DFT results

1. NiPd4Zn [P4/mmm]: r²SCAN E_f -0.23 eV per atom
2. Cs3InBi2 [Ibam]: r2SCAN+rVV10 E_f -0.54 eV per atom
3. K3Ca2OsO6 [C2/m]: r²SCAN E_f -2.10 eV per atom
4. PtAuIn4 [P4/mmm]: r²SCAN E_f -0.47 eV per atom
5. NbMn4Ir [F-43m]: r²SCAN E_f -0.09 eV per atom
6. Li2CuNbS4 [Pmn2_1]: r²SCAN E_f -1.10 eV per atom
7. RbLiPaTe4 [P2_1/m]: r2SCAN+rVV10 E_f -1.02 eV per atom
8. KCaPSe4 [P2_1/m]: r2SCAN+rVV10 E_f -1.13 eV per atom
9. ZrFeCoGe2 [I-4m2]: r²SCAN E_f -0.34 eV per atom
10. InGaTe [P3m1]: r2SCAN+rVV10 E_f -0.18 eV per atom
11. Zr3AuC [Cmcm]: r²SCAN E_f -0.76 eV per atom
12. C11H12N2O2 [P2_1]: r2SCAN+rVV10 E_f -0.23 eV per atom
13. BaRh6As4 [P-6m2]: r²SCAN E_f -0.61 eV per atom
14. CuAsP [P2_1/c]: r²SCAN E_f -0.08 eV per atom
15. BaLa3Al2 [Pmc2_1]: r²SCAN E_f -0.23 eV per atom
16. C7H8O9PbS [P-1]: r2SCAN+rVV10 E_f -0.83 eV per atom
17. PbInSe2 [Cm]: r2SCAN+rVV10 E_f -0.61 eV per atom
18. Tl2BiNpO8 [Cmmm]: r²SCAN E_f -1.54 eV per atom
19. Sr2Rh2CuGe3 [Amm2]: r²SCAN E_f -0.68 eV per atom
20. K3ScF6 [P2_1/c]: r²SCAN E_f -3.57 eV per atom
21. Cr2Al3 [P4_132]: r²SCAN E_f -0.13 eV per atom [measured: Cr0.4Al0.6 (alloy): formation enthalpy = -3.6 kcal/mol, or -0.156 eV/atom]
22. NiCu5Ge2 [Pbam]: r²SCAN E_f -0.01 eV per atom
23. SrPtAl [P4/nmm]: r²SCAN E_f -0.95 eV per atom
24. Ba4HgI5 [Immm]: r2SCAN+rVV10 E_f -1.63 eV per atom
25. Ca5MgSe6 [C2/m]: r2SCAN+rVV10 E_f -2.17 eV per atom
26. CrBe2 [P6_3/mmc]: r²SCAN E_f -0.27 eV per atom
27. Y5Sn2Si2 [Cmce]: r²SCAN E_f -0.85 eV per atom
28. ScIrSi [P-62m]: r²SCAN E_f -1.18 eV per atom
29. La6Rh2N [P2_1/c]: r²SCAN E_f -0.74 eV per atom
30. Pd6CuAl [P4/mmm]: r²SCAN E_f -0.33 eV per atom
31. Hf6Sn2C [Fm-3m]: r²SCAN E_f -0.43 eV per atom
32. Mo3Cr5 [Cmmm]: r²SCAN E_f 0.15 eV per atom